crystal & space group & theory & remark & ΔE$_{mix}$ vs. I41/amd Sn and I41/amd Ge [meV atom⁻¹] \\
\hline
SnGe7 & I-42m & GGA-PBEsol & doubtful: the cell and its end members may not have kept one structure & 17.02 \\